crystal  space group  case  functional  remark  result
SiGe5  I-4m2  under an applied pressure of 4.5 GPa  GFN1-xTB (tight binding)  -  cell volume per atom 22.7 Å³ per atom
Sc2YN3  I4/mmm  -  r²SCAN  doubtful  electron effective mass m* 0.23 m_e